Computed values

At the r2SCAN+rVV10 level, P21/c Hf0.5Zr0.5O2 with 3.12% of the cations replaced by C (fully relaxed Zr16Hf15CO64 supercell, one special quasi-random structure) (remark: not checked against measurements) shows a smallest of the three pseudocubic lattice parameters of 5.131 Å, an intermediate pseudocubic lattice parameter of 5.186 Å and a longest pseudocubic lattice constant of 5.299 Å.
According to B3LYP-D4/C-PCM, the aqueous cleavage of the Si-O bond of SiH(OSiH3)2-OSiH3 (a cluster model of hydrogen silsesquioxane) by F⁻ (3 further explicit waters, etchant at 1 mol/L, associative path) (remark: this method missed its lab check) has a Gibbs free energy at 25 °C of the upper point relative to the lower point (points taken from the ωB97M-V barrier) of 82.9 kJ/mol.